Computed values

| Compound | Symmetry | System | Theory | Remark | Result |
|---|---|---|---|---|---|
| amorphous SiO2 with 4.1 OH per nm² | - | bis(ethylcyclopentadienyl)ruthenium adsorbed on a full inhibitor layer of CF3COOH (bound by CF3COOH + OH* → C2O2F3* + H2O; 3.4 per nm²), 1.45 nm² cell, gas at 10 Pa | transition-state theory on optB88-vdW//r2SCAN+rVV10 | not checked against measurements; crowded by its periodic images; one patch of a glass that a learned potential made; the slab has a lower form; with estimated vibrations | log10 of the equilibrium fractional coverage by the intact molecule, ignoring reactions (250 °C) -5.7 |
| CH2CHCH2O* → CH2CHCHO* + H* on Ru(0001) | - | - | optB88-vdW//rev-vdW-DF2 | the same calculation in rev-vdW-DF2 missed its lab check | activation barrier from the adsorbed reactant 0.49 eV |
| a-InGaO (In:Ga = 2:1) | - | O atom (bonded to 4 In; 2.66 Å from the defect) at interstitial H (charge -1; as a hydroxyl; nearest metals In at 2.4 Å, In at 2.6 Å, In at 2.7 Å, In at 2.8 Å and Ga at 3.1 Å) | r²SCAN | such values missed their lab check; a learned potential made the glass; metals trap two of the electrons, and in HSE06 such forms are almost never as stable as charge +1; the sign means little, as η is near 1 | quadrupole coupling C_Q of ¹⁷O -2.65 MHz; field-gradient asymmetry η 0.95 |
| amorphous Si3N4 with surface densities of 4.3 NH2 and 4.3 NH per nm² | - | reaction Mo(MeCp)(CO)2(NO) → Mo(MeCp)(CO)(NO)* + CO (Mo(MeCp)(CO)2(NO) = dicarbonyl(methylcyclopentadienyl)(nitrosyl)molybdenum) at a full inhibitor layer of acetylacetone (enol) (bound by Hacac + NH2* → C5H7O2* + NH3; 3.4 per nm²), less one molecule per cell,, A = 1.16 nm² per cell | r2SCAN+rVV10 | not checked against measurements; its edge-sharing tetrahedra may be unusually reactive; one patch of a glass that a learned potential made; the slab has a lower form | reaction energy (from the separated reactants to the adsorbed products) 1.16 eV; reaction energy (from the separated reactants to the separated products) 1.41 eV |
| Si | Fd-3m | intrinsic SF on (111), with a periodicity of 44 Å | HSE06 on r2SCAN geometries | a shift away from the gap comes only from the repetition | calculated band gap narrowing 0.040 eV; valence band edge relative to the perfect crystal's 0.069 eV; conduction band edge relative to the perfect crystal's 0.028 eV |
| Ca2N | R-3m | r2SCAN structure | LAK + Boltzmann transport with a constant relaxation time | the same calculation in r2SCAN missed its lab check on Hall coefficients for a constant mean free path; without dispersion, so weakly bound layers or chains may lie too far apart; so anisotropic that a polycrystal's value can lie far from the mean | ordinary weak-field Hall coefficient at 295 K (negative if electron-like) (field along a) -8.32 ×10⁻¹⁰ m³/C; ordinary weak-field Hall coefficient at 295 K (negative if electron-like) (field along c) -4.60 ×10⁻¹⁰ m³/C; ordinary weak-field Hall coefficient at 295 K (negative if electron-like) (averaged over directions) -7.08 ×10⁻¹⁰ m³/C |
| V_O in a-Ga-Zn-O (Ga:Zn = 1:1) | - | number of atoms: 162, sample index: 8 | HSE06 (relaxed in HSE06) + transition-state theory with r2SCAN prefactors | a learned potential made the glass; not checked against measurements | log10 of the defect's diffusivity in cm²/s (at 100 °C, Fermi level at the conduction band minimum, with trapping at charge 0) -30.3; log10 of the defect's diffusivity in cm²/s (at 200 °C, Fermi level at the conduction band minimum, with trapping at charge 0) -23.8; log10 of the defect's diffusivity in cm²/s (at 300 °C, Fermi level at the conduction band minimum, with trapping at charge 0) -19.6; log10 of the defect's diffusivity in cm²/s (at 400 °C, Fermi level at the conduction band minimum, with trapping at charge 0) -16.7 |
| InGaZnO4 quenched into the amorphous state at 270 K ps⁻¹ | - | O atom (bonded to 1 In, 1 Ga and 1 Zn; 3.28 Å from the defect) at an O vacancy (charge +2; the missing O was bonded to 2 In and 1 Ga; nearest metals In at 2.6 Å, In at 2.6 Å, Zn at 2.8 Å, In at 2.9 Å and Ga at 3.1 Å) | r²SCAN | not checked against measurements; a learned potential made the glass; without the cell's charged background, about 0.2 eV higher per unit of positive charge; with the core hole its sign may differ | initial-state O 1s binding-energy shift (relative to its element's mean in the defect-free film) 0.25 eV; initial-state O 1s binding-energy shift (relative to the same atom without the defect) 0.43 eV |
| monoclinic Ga2O3 | - | Tc-for-Ga substitution, on the Ga site with 6 O neighbours at a mean 2.00 Å, net spin 2 μB at charge +2 and 3 μB at charge +1 | r²SCAN | such values missed their lab check | effective phonon energy (charge +2, along the +2/+1 configuration coordinate) 42 meV; relaxation energy (charge +1, from the geometry of charge +2) 0.86 eV; Huang Rhys factor (charge +1, from the geometry of charge +2) 17; effective phonon energy (charge +1, along the +2/+1 configuration coordinate) 44 meV; emission width at 0 K (electron capture at charge +2) 0.53 eV |
| MnP-type NiSi(010) under a thin melt-quenched Si3N4 layer | - | layer of 49 atoms per nm², mean of 2 samples, 114 Å² surface cell | PBEsol + Boltzmann transport | the same calculation in r2SCAN missed its lab check on pure metals; a learned potential made the layer | diffuseness 1 - p of electron scattering (share of drift momentum lost, 0 if specular) 0.892; added resistivity times thickness per surface of a thick film (averaged over current directions) 19.40 μΩ cm nm; added resistivity times thickness per surface of a thick film (current along [100]) 14.82 μΩ cm nm; added resistivity times thickness per surface of a thick film (current along [001]) 23.97 μΩ cm nm |
| amorphous In-Ga-Zn-O (In:Ga:Zn = 4:2:3) | - | Ga atom (bonded to 4 O; 3.42 Å from the defect) at interstitial H (charge -1; as H on metal; nearest metals In at 2.0 Å, In at 2.0 Å, In at 2.3 Å, Zn at 3.0 Å and Zn at 3.0 Å) | r²SCAN | such values missed their lab check; a learned potential made the glass; usually not the lowest form at this charge; includes a lasting rearrangement of the glass | quadrupole coupling C_Q of ⁷¹Ga 20.6 MHz; field-gradient asymmetry η 0.49 |
| CHC(O)CFO_ads on copper (111) | - | - | RPBE//rev-vdW-DF2 | the same calculation in rev-vdW-DF2 missed its lab check | formation energy (against CH4(g), H2O(g), HF(g) and H2(g)) 6.96 eV |
| the C54 TiSi2(001) / 4 atomic planes of bcc Ta(110) / bcc Mo(110) junction | - | listed from the bottom up, matched at 6:15:16 surface cells, strained by up to 4%, each crystal's close-packed rows turned from the last one's by 1° then 0°, with a the shortest axis and c the longest | r²SCAN | an idealized interface | interlayer spacing (between the lower TiSi2 and the Ta) 2.25 Å; shortest Si-Ta distance (between the lower TiSi2 and the Ta) 2.59 Å; shortest Ti-Ta distance (between the lower TiSi2 and the Ta) 2.74 Å |
| reaction Ni(EtCp)2* + H* → Ni(EtCp)* + EtCpH* on Ni/Si-terminated NiSi(111) | - | EtCpH: 1-ethylcyclopentadiene | rev-vdW-DF2 | this method puts whole depositions too far uphill | reaction energy (each species adsorbed separately) -2.36 eV |
| clean Ru(0001) vs. SiOCH modelled as methylated a-SiO2 with 2.8 Si-CH3/nm² and 1.4 OH/nm² | - | initial uptake of (2,4-dimethylpentadienyl)(ethylcyclopentadienyl)ruthenium after the inhibitor butylphosphonic acid (100 Pa; a layer with a one-molecule gap in each cell wherever it stays, which leaves SiOCH with none), at 10 Pa precursor | transition-state theory on r2SCAN+rVV10 (no better than guessing on published processes) | this method missed its lab check on sticking probabilities; first steps on ideal surfaces, not a film's selectivity; one patch of a glass that a learned potential made; the slab may have a lower form; this approach missed its lab check on selectivity; uptake on Ru(0001) is rough; uptake on SiOCH may be too low | log10 of the uptake rate on Ru(0001) over that on SiOCH (250 °C) -18.1 |
| La-doped polar orthorhombic (Pca2_1) Hf0.5Zr0.5O2 with La on 6.25% of cation sites, compensating vacancies on 1.56% and uncompensated vacancies on 1.56% of the O sites | - | mechanically free, single Hf15Zr15La2O62 SQS, monodomain, long axis as 1, polarization as 3, sign of P taken from the fluorite reference | PBEsol | not checked against measurements; the gap is narrow, which makes responses unsure | piezoelectric constant e33 -1.60 C/m²; piezoelectric constant e31 -1.46 C/m²; piezoelectric constant e32 -1.66 C/m²; piezoelectric constant e15 -0.27 C/m²; piezoelectric constant e24 0.64 C/m² |
| an adlayer of atomic Cl on Al/Sc-terminated Al3Sc(111) | - | 1.16 nm² cell | r2SCAN+rVV10//rev-vdW-DF2 | not checked against measurements | mean formation energy per adsorbate (0.9 per nm², against Cl2(g)) -2.76 eV; mean formation energy per adsorbate (3.4 per nm², against Cl2(g)) -2.74 eV; mean formation energy per adsorbate (5.2 per nm², against Cl2(g)) -2.69 eV; mean formation energy per adsorbate (6.9 per nm², against Cl2(g)) -2.63 eV; mean formation energy per adsorbate (8.6 per nm², against Cl2(g)) -2.59 eV; mean formation energy per adsorbate (10.3 per nm², against Cl2(g)) -2.56 eV |
| amorphous HfO2 with 6.7 OH per nm² | - | reaction O-H* + HfCp2Me2 → O-Hf(C5H5)2Me* + CH4 (HfCp2Me2 = bis(cyclopentadienyl)dimethylhafnium) at a full inhibitor layer of (dimethylamino)trimethylsilane (bound by SiMe3(NMe2) + H* → SiC3H9* + C2H7N; 2.5 per nm²), 1.19 nm² cell, gas at 10 Pa | transition-state theory on ωB97M-V//r2SCAN+rVV10 | not checked against measurements; one patch of a glass that a learned potential made; with estimated vibrations | Arrhenius activation energy of the reaction from the adsorbed state (250 °C) 2.21 eV; log10 of the rate constant of the reaction from the adsorbed state in s⁻¹ (250 °C) -10.0; log10 of the reverse rate constant in s⁻¹ (250 °C) -11.0; Arrhenius activation energy of desorption of the gaseous product (250 °C) 0.07 eV; log10 of the rate constant of desorption of the gaseous product in s⁻¹ (250 °C) 12.3; log10 of the reaction probability per collision (250 °C) -20.3 |
| Si2 adsorbed on Al-terminated RuAl(100) | - | - | optB88-vdW//rev-vdW-DF2 | the same calculation in rev-vdW-DF2 missed its lab check | formation energy (against SiH4(g) and H2(g)) 0.18 eV |
| Pca2₁ HfO2 with Y on 6.25% and Ta on 6.25% of the cation sites | - | fully relaxed, one Hf28Y2Ta2O64 SQS, uniform shift-across (SA) switching path through Pbcm, O passing through the cation planes | r2SCAN+rVV10 | not checked against measurements | switching barrier 160.4 meV per formula unit; energy of the reversed state relative to the start, with the dopants left in place 0.3 meV per formula unit; spontaneous polarization (half the charge switched along c) 67.9 μC/cm² |
| stack of MoSe2, WSe2 and WSe2 (bottom to top) in AbA BcB AbA stacking | - | stacking sequence read from the bottom up, capital letters denote anions, lattice-matched by strain | rev-vdW-DF2 | not checked against measurements | spacing between the facing atomic planes of layers 1 and 2 (from the bottom) 3.170 Å; spacing between the facing atomic planes of layers 2 and 3 (from the bottom) 3.183 Å |
| clean TiN(100) surface | - | full inhibitor layer of butylsilane (bound by SiH3(nBu) → SiC4H11* + ½ H2), surface cell area 1.78 nm², 5.6 molecules nm⁻² | r2SCAN+rVV10 | this method missed its lab check on layers' densities and losses; its electronic state is in doubt; the full layer is unfavourable at 200 °C and 100 Pa | mean reaction energy per molecule -0.52 eV; reaction energy of putting back the most weakly held molecule -0.42 eV |
| H2O adsorbed on the clean Ti(0001) surface | - | coverage 0.84 per nm², reacted: split into O (on Ti) and 2 × H (on Ti), 2 O-H bonds opened | r2SCAN+rVV10 | this method missed its lab check; the slab's magnetism is unchecked; the slab's magnetism is probably much exaggerated; other products may be lower | reactive adsorption energy from the gas (negative if exothermic) -5.94 eV |
| Al | Fm-3m | Ti-O pair (Ti on Al's site and interstitial O), 108-site supercell, 2.04 Å apart, sharing 3 host neighbours, O beside 3 Al | RPBE on rescaled r2SCAN geometries | not checked against measurements; takes r2SCAN's k-mesh correction, which is too large for this functional; the interaction reaches far, so further shells and periodic images may matter | binding energy (positive if they attract) -0.145 eV |